We ran optB88-vdW//r2SCAN+rVV10 on the reaction [C5H8O2]H* + RuO4 → [C5H8O2]ORuO2(OH)* at a full inhibitor layer of pivalic acid (bound by tBuCOOH + OH* → C5H9O2* + H2O; 0.7 per nm²) on methylated amorphous SiO₂ as a model for SiOCH, with 2.8 Si–CH₃ nm⁻² and 1.4 OH nm⁻² (1.45 nm² cell) (remark: not checked against measurements; one patch of a glass that a learned potential made; the slab may have a lower form) and found that its transition-state energy referenced to the reactants at infinite separation is 0.56 eV, its barrier height measured from the adsorbed state is 1.27 eV and its reaction energy from the separated reactants to the adsorbed products is -1.16 eV. When the reaction [C5HF6O2]* + HfCl4 → Cl* + [C5HF6O2]HfCl3* at a full inhibitor layer of hexafluoroacetylacetone (enol) (bound by Hhfac → C5HO2F6* + ½ H2; 2.5 per nm²) on clean (0001) facet of Ru (1.57 nm² cell) is calculated with r2SCAN+rVV10 (remark: not checked against measurements; from a constrained structure, not a true saddle; the top may be a constrained point on the way into the layer), the transition-state energy referenced to the reactants at infinite separation is 0.24 eV. We ran PBE0-D3(BJ) on r2SCAN+rVV10 geometries on the reaction Si-N + H2S → Si-SH + H-N of one molecule with one Si-N bond in Si₃N₄ with an amorphous structure (lowest found in a search over such bonds) (remark: barely checked against measurements; a learned potential made the glass; probably about 0.2 eV too low, to judge by coupled cluster on molecules; the molecule may have easier ways to react) and found that its energy of the transition state with respect to the separated reactants (free molecule and glass) is 2.84 eV. When the reaction F* + HfCl4 → Cl* + HfFCl3 on a-Al₂O₃ (F coverage: 7.2 nm⁻²) (1.11 nm² cell) is calculated with rev-vdW-DF2//r2SCAN+rVV10 (remark: r2SCAN+rVV10 missed its lab check on barriers; a higher saddle may lie on the way; a lower path may exist; one patch of a glass that a learned potential made; other bonds change too; the saddle may be that of another motion; the slab has a lower form), the transition-state energy referenced to the reactants at infinite separation is -0.51 eV. When the reaction Mo(PhEt)2 → C16H19Mo* + H* (by C-H scission; Mo(PhEt)2 = bis(ethylbenzene)molybdenum) at a full inhibitor layer of aniline (bound by aniline → C6H6N* + ½ H2; 2.6 per nm²) on clean (110) facet of Mo (1.54 nm² cell) is calculated with optB88-vdW//r2SCAN+rVV10 (remark: not checked against measurements; a spectator ligand has slipped on or left its metal; a structure isn't fully relaxed; an unconfirmed saddle; the inhibitors move aside, over an unknown barrier), the transition-state energy referenced to the reactants at infinite separation is 1.43 eV and the ΔETS, inhibited minus uninhibited surface, each at its best site is 4.29 eV. We ran HSE06-D3(BJ)//r2SCAN+rVV10 on the reaction O-H* + HfCp(NMe2)3 → O-Hf(C5H5)(NMe2)2* + HNMe2 (HfCp(NMe2)3 = (cyclopentadienyl)tris(dimethylamido)hafnium) at a full inhibitor layer of isopropanol (bound by iPrOH + OH* → C3H7O* + H2O; 5.0 per nm²) on a-HfO₂ slab with 6.7 surface OH per nm² (1.19 nm² cell) (remark: not checked against measurements; a surface atom is drawn up, over an unknown barrier; from a constrained structure, not a true saddle; one patch of a glass that a learned potential made) and found that its transition-state energy referenced to the reactants at infinite separation is 5.83 eV, its barrier height measured from the adsorbed state is 6.63 eV and its ΔETS, inhibited minus uninhibited surface, each at its best site is 7.57 eV. We ran optB88-vdW//r2SCAN+rVV10 on the reaction Hf(NEtMe)4 → C12H31HfN4* + H* (by C-H scission; Hf(NEtMe)4 = tetrakis(ethylmethylamido)hafnium) at a full inhibitor layer of 3-hexyne (bound by hexyne → C6H9* + ½ H2; 3.4 per nm²), less one molecule per cell, on clean (110) facet of W (1.48 nm² cell) (remark: not checked against measurements) and found that its transition-state energy referenced to the reactants at infinite separation is -0.30 eV, its barrier height measured from the adsorbed state is 0.93 eV, its ΔETS, inhibited minus uninhibited surface, each at its best site is 2.42 eV and its reaction energy from the separated reactants to the adsorbed products is -1.52 eV. When the reaction Mo(cht)(CO)3 → C10H7MoO3* + H* (by C-H scission, on the surface's metal atoms; Mo(cht)(CO)3 = tricarbonyl(cycloheptatriene)molybdenum) at a full inhibitor layer of acetic acid (bound by AcOH → C2H3O2* + ½ H2; 5.6 per nm²) on bare TiN(100) surface (1.78 nm² cell) is calculated with rev-vdW-DF2//r2SCAN+rVV10 (remark: not checked against measurements; from a constrained structure, not a true saddle), the transition-state energy referenced to the reactants at infinite separation is 3.63 eV, the barrier height measured from the adsorbed state is 4.12 eV and the ΔETS, inhibited minus uninhibited surface, each at its best site is 3.79 eV. When the reaction [CH3O3S]* + Ru(tmm)(CO)3 → [CH3O3S]Ru(tmm)(CO)2* + CO (Ru(tmm)(CO)3 = tricarbonyl(trimethylenemethane)ruthenium) at a full inhibitor layer of methanesulfonic acid (bound by MeSO3H → CH3SO3* + ½ H2; 5.4 per nm²), less one molecule per cell, on clean (111) facet of Cu (1.48 nm² cell) is calculated with r2SCAN+rVV10 (remark: not checked against measurements; the reference layer relaxed to a lower form), the transition-state energy referenced to the reactants at infinite separation is 1.21 eV, the barrier height measured from the adsorbed state is 1.84 eV, the reaction energy from the separated reactants to the adsorbed products is 0.71 eV and the E(separated products) − E(separated reactants) is 0.97 eV.